Calculated properties

Calculations on Sn incorporated on the S sublattice (Sn_S) in ordered GeSe₀.₂₅S₀.₇₅ [P1̄, No. 2] (ordered alloy, Wyckoff position 2i, coordinated by 3 Ge at an average distance of 2.43 Å) with r²SCAN+rVV10 (remark: this charge state isn't settled) yield a nearest-neighbour Sn–Ge distance, charge state -1 of 2.66 Å, a distance of the Sn atom from the lattice site, charge -1 of 0.19 Å, a nearest-neighbour Sn–Ge distance, charge state -2 of 2.64 Å and a distance of the Sn atom from the lattice site, charge -2 of 0.15 Å.